DFT results

## PtAs$_{2}$(100) with a cubic La(100) overlayer
r2SCAN+rVV10 results
remark: this method failed a lab check: work of separation
separation work: 2.73 J/m2

## ZnSe(110) with an AlF$_{3}$(10$\bar{1}$4) overlayer
r2SCAN+rVV10 results
separation work: 0.534 J/m2
minimum interfacial distance: 2.08 Å
interface dipole potential: 1.84 eV

## SnO$_{2}$(110) with a CaBr$_{2}$(010) overlayer
r2SCAN+rVV10 results
separation work: 1.15 J/m2
minimum interfacial distance: 2.23 Å
interface dipole potential: 0.134 eV

## SnF$_{3}$(100) with a Ti$_{2}$AlN(0001) overlayer, lattice match 2
r2SCAN+rVV10 results
remark: this method failed a lab check: work of separation
separation work: 4.03 J/m2

## P21/m ZrSe3(001) on I4/mmm Ba2ZrS4(001)
r2SCAN+rVV10 results
separation work: 0.318 J/m2
minimum interfacial distance: 3.30 Å
interface dipole potential: 0.180 eV

## Fm-3m Na2Se(111) on Fm-3m Cs2ZrCl6(111)
r2SCAN+rVV10 results
separation work: 0.226 J/m2
minimum interfacial distance: 2.88 Å
interface dipole potential: 0.0899 eV

## Ru(0001)/LiF(001) stack
r2SCAN+rVV10 results
remark: this method failed a lab check: a work of adhesion's change between two substrates
ideal work of separation (W$_{sep}$): 0.410 J/m2
interfacial work of adhesion (bounded above by 2γ of the metal): 0.409 J/m2
contact angle θ: 151 deg

## PbZrO$_{3}$(100) with a ZnSe(110) overlayer, lattice match 3
r2SCAN+rVV10 results
separation work: 0.615 J/m2
minimum interfacial distance: 1.98 Å
interface dipole potential: 0.733 eV

## UO$_{3}$(100) with a NaBr(100) overlayer
r2SCAN+rVV10 results
separation work: 0.357 J/m2
minimum interfacial distance: 2.35 Å
interface dipole potential: -0.333 eV

## InAs(100) with a MgSiAs$_{2}$(101) overlayer
r2SCAN+rVV10 results
separation work: 1.17 J/m2
minimum interfacial distance: 2.45 Å
interface dipole potential: 0.108 eV

## TiO$_{2}$(101) (P4$_{2}$/mnm) with a NdBO$_{3}$(011) overlayer, lattice match 2
r2SCAN+rVV10 results
separation work: 1.26 J/m2
minimum interfacial distance: 1.86 Å
interface dipole potential: -2.54 eV

## Sb(0001) with a CaAg(001) overlayer
r2SCAN+rVV10 results
separation work: 1.28 J/m2
minimum interfacial distance: 2.75 Å
work function difference (CaAg minus Sb): -1.11 eV

## Zr$_{2}$Si(101) with a NbSi$_{2}$(0001) overlayer
r2SCAN+rVV10 results
separation work: 3.60 J/m2
minimum interfacial distance: 2.48 Å
work function difference (NbSi$_{2}$ minus Zr$_{2}$Si): 0.802 eV

## ZnAl$_{2}$O$_{4}$(110) with a TaN(10$\bar{1}$1) (P$\bar{6}$m2) overlayer, lattice match 2
r2SCAN+rVV10 results
remark: this method failed a lab check: work of separation
separation work: 3.21 J/m2

## F-43m ErNiSb(110) on Pm-3m SrTiO3(110)
r2SCAN+rVV10 results
separation work: 1.74 J/m2
minimum interfacial distance: 1.99 Å
interface dipole potential: -0.0501 eV

## tetragonal BaTiO$_{3}$(110) with a Bi$_{2}$Al$_{4}$O$_{9}$(100) overlayer
r2SCAN+rVV10 results
separation work: 0.700 J/m2
minimum interfacial distance: 1.85 Å
interface dipole potential: -0.927 eV